First-principles data

## Rb3Se2S (P-62m)
r²SCAN+rVV10 results
energy separation ΔE to the next valence band: 0.00 eV

## C$_{5}$H$_{6}$N$_{2}$O$_{4}$ (C2/c)
r²SCAN+rVV10 results
effective mass of electrons in the [101] direction: 2.5 m0
electron effective mass along [010]: 8.0 m0

## Sr$_{2}$PdBi$_{3}$ (Pmm2)
r²SCAN+rVV10 results
lightness in the CIE L*a*b* color space: 74
a*: -2
b* (CIELAB color): -1
C* (CIELAB color): 2

## ordered Zr$_{0.5}$Ti$_{0.5}$Cu (Fm$\bar{3}$m)
r2SCAN results
electronic DOS at the Fermi energy: 0.51 per eV per atom

## KNaIn$_{2}$Br$_{6}$ (R3)
r²SCAN with spin–orbit coupling results
hole-band spin splitting: 5 meV
valence-band linear Rashba/Dresselhaus spin-splitting coefficient: 0.07 eV Å
energy separation of the spin-split conduction bands: 0.00 meV

## ZrCo$_{4}$Si$_{2}$ (P4$_{2}$/mnm)
r2SCAN results
ρ × λ (worst axis): 14.7 ×10⁻¹⁶ Ω m²
current spin polarization: 54 %

## PbLaPaO$_{2}$ (I4mm)
r2SCAN results
site-projected magnetic moment of Pb: -0.03 μB
site-projected magnetic moment of Pa: 0.62 μB

## BaNiAl$_{4}$ (Cmcm)
r2SCAN results
single-crystal elastic constant C11: 133 GPa
single-crystal elastic constant C12: 30.6 GPa
single-crystal elastic constant C13: 49.0 GPa
single-crystal elastic constant C22: 89.8 GPa
single-crystal elastic constant C23: 24.7 GPa
single-crystal elastic constant C33: 121 GPa

## LaAgZn11 (C2/m)
r2SCAN results
spectral extent of optical hyperbolicity: 0.00 eV
average interband ε₂ between 800 and 2500 nm: 52

## Cu5V2O10 (P21/c)
r2SCAN results
Pugh's ductility index (B/G): 1.66
compressional wave velocity: 4.71 km/s
sound velocity v$_{T}$ (shear mode): 2.72 km/s
average sound velocity: 3.02 km/s
Debye temperature: 396 K
minimum lattice thermal conductivity κ$_{min}$: 1.1 W/mK

## HfFeIr$_{4}$Zn$_{2}$ (P4/mmm)
r2SCAN results
bulk elastic modulus: 239 GPa

## LiMg$_{4}$Fe$_{2}$H$_{13}$ (P6$_{3}$/mmc)
r²SCAN shifted to the HSE06 gap results
ordinary refractive index at 589 nm: 2.03
c-axis refractive index at 589 nm: 1.97